Calculated properties

DFT-PBEsol run on LaZr₄Se₈ in R3̄m, No. 166 finished: DOS near E_F (about ±0.4 eV) = 0.403 states/eV per atom
DFT-PBEsol run on Hf₂Zr₃Al in Amm2, No. 38 finished: DOS near E_F (about ±0.4 eV) = 0.908 states/eV per atom, energy relative to the composition-weighted average of Hf₅Al and Zr₅Al in their P6̄2m forms = 1.389 meV per atom
DFT-PBEsol run on ZrPtGa in P-62m finished: DOS near E_F (about ±0.4 eV) = 0.357 states/eV per atom
DFT-PBEsol run on Mo₂Cr₃Fe in R3̄m, No. 166, neutral point defect V_Cr, calculated in a cell of 24 atoms finished: DOS near E_F (about ±0.4 eV) = 1.327 states/eV per atom, electron spin polarization in an energy window around E_F = 0.12 %, cell spin magnetic moment = 0.511 μ_B, largest atomic spin magnetic moment = 0.284 μ_B
DFT-PBEsol run on LaPrSc₂Pt₄Ge₄ in C2/m, No. 12 finished: DOS near E_F (about ±0.4 eV) = 0.873 states/eV per atom, electron spin polarization in an energy window around E_F = 49.60 %, largest atomic spin magnetic moment = 1.948 μ_B, energy relative to the composition-weighted average of LaScPt₂Ge₂ and PrScPt₂Ge₂ in their P3̄m1 forms = 0.910 meV per atom
DFT-HSE06 run on CsCo₂Se₂ in I4/mmm, No. 139, point defect Zn_Co, 10% Zn substitution finished: DOS near E_F (about ±0.4 eV) = 0.005 states/eV per atom, cell spin magnetic moment = 22 μ_B, largest atomic spin magnetic moment = 2.492 μ_B
DFT-r2SCAN run on Mn₂Ga₃ in P4/m, No. 83, point defect Zn_Ga (next to 8 Ga and 4 Mn), 1-in-18 replacement finished: DOS near E_F (about ±0.4 eV) = 0.440 states/eV per atom, electron spin polarization in an energy window around E_F = -17.84 %, cell spin magnetic moment = 37.34 μ_B, largest atomic spin magnetic moment = 3.357 μ_B
SCAN+rVV10 run on Ni₄GeSi in P4mm, No. 99 finished: DOS near E_F (about ±0.4 eV) = 0.294 states/eV per atom
DFT-HSE06 run on HfZr4C5 in C2/m, neutral O interstitial, 30-atom cell finished: DOS near E_F (about ±0.4 eV) = 0.117 states/eV per atom
rMS-RPBEl run on Mn₃Al₂B₂ in Cmmm, No. 65, neutral point defect V_Mn (6-fold site), calculated in a cell of 35 atoms finished: DOS near E_F (about ±0.4 eV) = 0.406 states/eV per atom, electron spin polarization in an energy window around E_F = -22.12 %, cell spin magnetic moment = 9.895 μ_B, largest atomic spin magnetic moment = 2.186 μ_B
DFT-r2SCAN run on La₂PtPd₅ in Pbam, No. 55, neutral point defect V_La, calculated in a cell of 32 atoms finished: DOS near E_F (about ±0.4 eV) = 0.519 states/eV per atom
DFT-r2SCAN run on Ca₂Au₄AgGa₃ in P4̄m2, No. 115, point defect Al_Ga (8-fold site), 16.7% Al substitution finished: DOS near E_F (about ±0.4 eV) = 0.401 states/eV per atom
EV93 run on CuFeCo4Se8 in I-4m2, neutral Se vacancy (next to 3 Co and 1 Cu), 28-atom cell (remark: not the ground state; doubtful) finished: DOS near E_F (about ±0.4 eV) = 0.571 states/eV per atom, electron spin polarization in an energy window around E_F = -11.93 %, cell spin magnetic moment = 5.26 μ_B, largest atomic spin magnetic moment = 2.935 μ_B
DFT-PBEsol run on Sc5Si2Te2 in Cmce finished: DOS near E_F (about ±0.4 eV) = 0.824 states/eV per atom, polycrystalline shear modulus in the Voigt-Reuss-Hill approximation = 51.02 GPa, E_VRH = 127.0 GPa, Poisson's ratio ν_H in the Hill approximation = 0.245, aggregate compressional wave velocity V_P = 5.605 km/s, transverse elastic wave velocity in the polycrystal = 3.258 km/s
HISS run on V₂CS₂ in R3̄m, No. 166, point defect Bi_S, 1-in-14 replacement finished: DOS near E_F (about ±0.4 eV) = 0.258 states/eV per atom
r2SCAN+SOC run on TiFeP in P-62m finished: DOS near E_F (about ±0.4 eV) = 0.652 states/eV per atom
DFT-PBEsol run on NbW₃MoC₅ in P3m1, No. 156, neutral point defect V_C (site 3 of 5), calculated in a cell of 40 atoms finished: DOS near E_F (about ±0.4 eV) = 0.301 states/eV per atom
DFT-HSE06 run on MgHfCuZn in F4̄3m, No. 216, neutral point defect Hf_Cu, calculated in a cell of 32 atoms finished: DOS near E_F (about ±0.4 eV) = 0.351 states/eV per atom
DFT-r2SCAN run on Pd₂B in Pnnm, No. 58, point defect W_Pd, 1-in-16 replacement finished: DOS near E_F (about ±0.4 eV) = 0.324 states/eV per atom
DFT-HSE06 run on WMo₂CrN₄ in P6̄m2, No. 187, point defect C_N (next to 3 Mo and 3 W), 1-in-16 replacement (remark: doubtful: the cells may differ in a second way, such as a distortion that only some of them made, so their differences needn't come from the stated change) finished: DOS near E_F (about ±0.4 eV) = 0.345 states/eV per atom
DFT-PBEsol run on IrNi₁₄Ga in Amm2, No. 38, neutral point defect V_Ni (site 6 of 7), calculated in a cell of 48 atoms finished: DOS near E_F (about ±0.4 eV) = 1.503 states/eV per atom, electron spin polarization in an energy window around E_F = -48.57 %, cell spin magnetic moment = 22.84 μ_B, largest atomic spin magnetic moment = 0.696 μ_B
DFT-HSE06 run on Ca₂Zn₄Ga₃Si in P4̄m2, No. 115 (remark: doubtful) finished: DOS near E_F (about ±0.4 eV) = 0.257 states/eV per atom
AM05 run on VCo₇ in Fm3̄m, No. 225 (remark: doubtful) finished: DOS near E_F (about ±0.4 eV) = 1.227 states/eV per atom, electron spin polarization in an energy window around E_F = -46.97 %, largest atomic spin magnetic moment = 1.745 μ_B
r2SCAN+SOC run on YPd₃AuB in P6/mmm, No. 191, point defect Ca_Y (18-fold site), 1-in-6 replacement finished: DOS near E_F (about ±0.4 eV) = 0.352 states/eV per atom